## TiReGe [P-62m]
r2SCAN meta-GGA results
formation energy: -0.52 eV per atom

## Ti3HgCd [I4mm]
DFT (PBEsol) results
formation energy: -0.10 eV per atom

## BaCaHg4 [P6/mmm]
r2SCAN meta-GGA results
formation energy: -0.56 eV per atom

## K8Ag4InAl3As8 [P-42m]
r2SCAN+rVV10 results
formation energy: -0.48 eV per atom

## Sn4O7 [P2_1/c]
r2SCAN meta-GGA results
formation energy: -1.76 eV per atom

## LaSbTe [Pnma]
r2SCAN+rVV10 results
formation energy: -1.50 eV per atom

## bismuth orthoniobate [C2/c]
HSE06 hybrid DFT results
formation energy: -2.12 eV per atom

## BiIn2Se4 [Imma]
r2SCAN+rVV10 results
formation energy: -0.51 eV per atom

## BiScTe3 [R3m]
r2SCAN+rVV10 results
formation energy: -0.83 eV per atom

## lutetium disilicate [P4_12_12]
HSE06 hybrid DFT results
formation energy: -3.33 eV per atom

## Cu2IrO5 [C2/c]
r2SCAN meta-GGA results
formation energy: -0.69 eV per atom

## Dy5AsSe5 [C2/m]
r2SCAN+rVV10 results
formation energy: -2.12 eV per atom

## SrGa2P2 [P2/m]
r2SCAN meta-GGA results
formation energy: -0.80 eV per atom

## tribarium silicate [Pa-3]
r2SCAN0 results
formation energy: -3.13 eV per atom

## CsInSb2As2 [C2221]
r2SCAN+rVV10 results
formation energy: -0.35 eV per atom

## Ca2YCu [Cmcm]
r2SCAN meta-GGA results
formation energy: -0.08 eV per atom

## Cu6AlSi [P-6m2]
r2SCAN meta-GGA results
formation energy: -0.12 eV per atom

## BaSnO2 [Cc]
r2SCAN meta-GGA results
formation energy: -2.19 eV per atom

## LaYGa2O6 [Pmn21]
r2SCAN meta-GGA results
formation energy: -2.97 eV per atom

## Cs3KSnO4 [Cc]
r2SCAN meta-GGA results
formation energy: -1.64 eV per atom

## Ag2Hg3Ge3S6 [I-4m2]
r2SCAN+rVV10 results
formation energy: -0.17 eV per atom

## CuSi2BAs4 [I-42m]
r2SCAN meta-GGA results
formation energy: -0.07 eV per atom

## Ba3SiTe4Br2 [Cmc2_1]
r2SCAN meta-GGA results
formation energy: -1.65 eV per atom

## MgMnF4 [P2/c]
r2SCAN+U results
formation energy: -3.39 eV per atom

## Cu3Zn2Ga [P4/mmm]
DFT (PBEsol) results
formation energy: -0.09 eV per atom

## 4H-carborundum [P6_3mc]
r2SCAN meta-GGA results
formation energy: -0.30 eV per atom
experiment: formation enthalpy -66.6 kJ/mol (4H)

## Li6Al2Si [P-3m1]
DFT (PBEsol) results
formation energy: -0.21 eV per atom

## Au3HfTa3O11 [R-3c]
r2SCAN meta-GGA results
formation energy: -2.36 eV per atom

## FeCoNi2 [P4/mmm]
r2SCAN meta-GGA results
formation energy: -0.10 eV per atom

## Cs2SnGe [I-4c2]
r2SCAN meta-GGA results
formation energy: -0.35 eV per atom

## HgW2Se4 [P-3m1]
r2SCAN+rVV10 results
formation energy: -0.51 eV per atom

## LaAgHf2N4 [P-3m1]
r2SCAN meta-GGA results
formation energy: -1.35 eV per atom